Computed values

Crystal	Space group	Case	Method	Remark	Result
beta-silicon nitride	-	phosphorus at the nitrogen position, N sublattice position coordinated by 3 Si atoms, mean separation 1.73 Å, total spin magnetization 0 μB (charge state +2), 1 μB (charge state +1)	DD-r2SCAN	one charge is never the lowest (negative U)	mass-weighted displacement ΔQ between charge states +2 and +1 3.85 amu^½ Å; maximum atomic displacement between charge states +2 and +1 0.58 Å
4H-silicon carbide	-	sulfur at the silicon position, at a cubic (k) Si lattice site, total spin moment 1 μB in the -1 charge state and 0 μB in the -2 charge state	HISS	-	mass-weighted displacement ΔQ between charge states -1 and -2 1.01 amu^½ Å; maximum atomic displacement between charge states -1 and -2 0.20 Å
monoclinic hafnia	-	vanadium at the hafnium position, spin-polarized, total moment 1 μB at charge state +2 and 0 μB at charge state +1	DD-r2SCAN	the same atoms are lower as another defect	mass-weighted displacement ΔQ between charge states +2 and +1 3.20 amu^½ Å; maximum atomic displacement between charge states +2 and +1 0.19 Å
AlN (aluminum nitride)	-	carbon interstitial, spin-polarized, total moment 0 μB at charge state +4 and 1 μB at charge state +3	HISS	one charge is never the lowest (negative U); the same atoms are lower as another defect; an unsure charge correction	mass-weighted displacement ΔQ between charge states +4 and +3 1.53 amu^½ Å; maximum atomic displacement between charge states +4 and +3 0.21 Å
diamond cubic Si	Fd-3m	Zn on Si's site, net spin 1 μB at charge -1 and 0 μB at charge -2	HSE06	this level is far from its measurements	mass-weighted displacement ΔQ between charge states -1 and -2 1.42 amu^½ Å; maximum atomic displacement between charge states -1 and -2 0.10 Å
low quartz (silica)	-	vacancy–tin defect pair (V_O–Sn_Si), spin-polarized, total moment 0 μB at charge state 0 and 1 μB at charge state -1	DD-r2SCAN	-	mass-weighted displacement ΔQ between charge states 0 and -1 5.90 amu^½ Å; maximum atomic displacement between charge states 0 and -1 0.54 Å
wurtzite GaN	P63mc	Li on Ga's site, net spin 3 μB at charge +1 and 2 μB at charge 0	HSE06	the same atoms are lower as another defect; the spin is unsure	mass-weighted displacement ΔQ between charge states +1 and 0 1.70 amu^½ Å; maximum atomic displacement between charge states +1 and 0 0.16 Å